r2SCAN predicts that ZrTiSb [P4/nmm] has a (ρλ)_c of 32.29 10⁻¹⁶ Ω m².